DFT results

We ran TASK on r²SCAN geometries on ZnTe (F-43m) with In replacing 3.12% of the Zn atoms (5.6×10²⁰ cm⁻³) (periodic array of neutral dopants, at the undoped r2SCAN+rVV10 lattice, no spin-orbit coupling) (remark: not checked against measurements) and found that its doped-to-undoped conduction band velocity ratio at the filling level for one electron per dopant, corrected for supercell band folding is 0.96, its Bloch spectral weight of the unfolded CB where E_F would lie if each dopant donated one electron is 84 %, its site-projected CB weight on In (at the filling level for 1 electron/dopant) is 1.0 % and its wavefunction weight of the undoped conduction band on the replaced atom, at the nominal Fermi level for one electron per impurity atom is 1.7 %.
We ran LAK on r²SCAN geometries on InSb (F-43m) with Ga replacing 3.12% of the In atoms (4.5×10²⁰ cm⁻³) (periodic array of neutral dopants, at the undoped r2SCAN+rVV10 lattice, no spin-orbit coupling) (remark: not checked against measurements) and found that its doped-to-undoped conduction band velocity ratio at the filling level for one electron per dopant, corrected for supercell band folding is 1, its Bloch spectral weight of the unfolded CB where E_F would lie if each dopant donated one electron is 99 %, its site-projected CB weight on Ga (at the filling level for 1 electron/dopant) is 3.0 % and its wavefunction weight of the undoped conduction band on the replaced atom, at the nominal Fermi level for one electron per impurity atom is 1.7 %.
When Zn2SnO4 (P4122) with Si on 3.12% of the Zn sites (7.7×10²⁰ cm⁻³) (periodic array of neutral dopants, site beside 4 O, at the undoped r2SCAN lattice, site symmetry 2, no spin-orbit coupling) is calculated with TASK on r²SCAN geometries (remark: not checked against measurements; another form is close in energy, and other methods may prefer it), the v_doped/v_undoped (band velocity at the Fermi surface, supercell folding corrected) is 0.99, the Bloch spectral weight of the unfolded band at the Fermi level E_F is 93 %, the proportion of the band's wavefunction weight on Si sites at E = E_F is 0.6 % and the contribution of the replaced host atom to the band at the Fermi surface before doping is 0.9 %.
We ran TASK on r²SCAN geometries on CdTe (F-43m) with Li on 6.25% of the Cd sites (9.0×10²⁰ cm⁻³) (periodic array of neutral dopants, at the undoped r2SCAN+rVV10 lattice, no spin-orbit coupling) (remark: not checked against measurements) and found that its v_doped/v_undoped (band velocity at the Fermi surface, supercell folding corrected) is 0.94, its Bloch spectral weight of the unfolded band at the Fermi level E_F is 96 %, its proportion of the band's wavefunction weight on Li sites at E = E_F is 0.4 % and its contribution of the replaced host atom to the band at the Fermi surface before doping is 1.1 %.
We ran HSE06 on r²SCAN geometries on niobium-doped Ga2O3 in the α (R-3c) phase (Nb on 3.12% of Ga sites, 1.3×10²¹ Nb atoms per cm³) (periodic array of neutral dopants, at the undoped r2SCAN lattice, no spin-orbit coupling) (remark: not checked against measurements) and found that its doped-to-undoped conduction band velocity ratio at the filling level for one electron per dopant, corrected for supercell band folding is 0.99, its Bloch spectral weight of the unfolded CB where E_F would lie if each dopant donated one electron is 96 %, its site-projected CB weight on Nb (at the filling level for 1 electron/dopant) is 0.8 % and its wavefunction weight of the undoped conduction band on the replaced atom, at the nominal Fermi level for one electron per impurity atom is 1.6 %.
When AlSb (F-43m) with C replacing 3.12% of the Sb atoms (5.4×10²⁰ cm⁻³) (periodic array of neutral dopants, at the undoped r2SCAN+rVV10 lattice, no spin-orbit coupling) is calculated with r²SCAN (remark: not checked against measurements), the v_doped/v_undoped (band velocity at the Fermi surface, supercell folding corrected) is 0.98, the Bloch spectral weight of the unfolded band at the Fermi level E_F is 86 %, the proportion of the band's wavefunction weight on C sites at E = E_F is 0.5 % and the contribution of the replaced host atom to the band at the Fermi surface before doping is 2.7 %.
When rutile GeO2 (P42/mnm) with W on 6.25% of the Ge sites (2.2×10²¹ cm⁻³) (periodic array of neutral dopants, at the undoped r2SCAN lattice, site symmetry mmm, no spin-orbit coupling) is calculated with TASK on r²SCAN geometries (remark: not checked against measurements; another form is close in energy, and other methods may prefer it), the doped-to-undoped conduction band velocity ratio at the filling level for one electron per dopant, corrected for supercell band folding is 0.85, the Bloch spectral weight of the unfolded CB where E_F would lie if each dopant donated one electron is 73 %, the site-projected CB weight on W (at the filling level for 1 electron/dopant) is 11 % and the wavefunction weight of the undoped conduction band on the replaced atom, at the nominal Fermi level for one electron per impurity atom is 3.5 %.
We ran r²SCAN on Zn-site-doped ZnO (P63mc, [Ge]/([Ge]+[Zn]) = 2.78%, N_Ge = 1.2×10²¹ cm⁻³) (periodic array of neutral dopants, at the undoped r2SCAN lattice, site symmetry 3m, no spin-orbit coupling) (remark: not checked against measurements; another form is close in energy, and other methods may prefer it) and found that its v_doped/v_undoped (band velocity at the Fermi surface, supercell folding corrected) is 0.99, its Bloch spectral weight of the unfolded band at the Fermi level E_F is 90 %, its proportion of the band's wavefunction weight on Ge sites at E = E_F is 4.1 % and its contribution of the replaced host atom to the band at the Fermi surface before doping is 1.2 %.
We ran LAK on r²SCAN geometries on InAs (F-43m) with Hg replacing 3.12% of the In atoms (5.6×10²⁰ cm⁻³) (periodic array of neutral dopants, at the undoped r2SCAN+rVV10 lattice, no spin-orbit coupling) (remark: not checked against measurements) and found that its v_doped/v_undoped (band velocity at the Fermi surface, supercell folding corrected) is 1, its Bloch spectral weight of the unfolded band at the Fermi level E_F is 85 %, its proportion of the band's wavefunction weight on Hg sites at E = E_F is 5.1 % and its contribution of the replaced host atom to the band at the Fermi surface before doping is 0.8 %.
When AlSb (F-43m) with Ge replacing 3.12% of the Sb atoms (5.4×10²⁰ cm⁻³) (periodic array of neutral dopants, at the undoped r2SCAN+rVV10 lattice, no spin-orbit coupling) is calculated with LAK on r²SCAN geometries (remark: not checked against measurements), the v_doped/v_undoped (band velocity at the Fermi surface, supercell folding corrected) is 0.99, the Bloch spectral weight of the unfolded band at the Fermi level E_F is 97 %, the proportion of the band's wavefunction weight on Ge sites at E = E_F is 3.9 % and the contribution of the replaced host atom to the band at the Fermi surface before doping is 2.7 %.
We ran LAK on r²SCAN+rVV10 geometries on 2H-WSe2 (P63/mmc) with Mo on 4.17% of the W sites (6.7×10²⁰ cm⁻³) (bulk layered crystal, periodic array of neutral dopants, at the undoped r2SCAN+rVV10 lattice, no spin-orbit coupling) (remark: not checked against measurements) and found that its doped-to-undoped conduction band velocity ratio at the filling level for one electron per dopant, corrected for supercell band folding is 0.97, its Bloch spectral weight of the unfolded CB where E_F would lie if each dopant donated one electron is 96 %, its site-projected CB weight on Mo (at the filling level for 1 electron/dopant) is 8.8 % and its wavefunction weight of the undoped conduction band on the replaced atom, at the nominal Fermi level for one electron per impurity atom is 3.2 %.
When C_P-doped InAlP2 (P-4m2) at 3.12% site fraction, 6.8×10²⁰ C/cm³ (ordered alloy, periodic array of neutral dopants, at the undoped r2SCAN lattice, no spin-orbit coupling) is calculated with LAK on r²SCAN geometries (remark: not checked against measurements), the v_doped/v_undoped (band velocity at the Fermi surface, supercell folding corrected) is 0.97, the Bloch spectral weight of the unfolded band at the Fermi level E_F is 97 %, the proportion of the band's wavefunction weight on C sites at E = E_F is 2.9 % and the contribution of the replaced host atom to the band at the Fermi surface before doping is 2.4 %.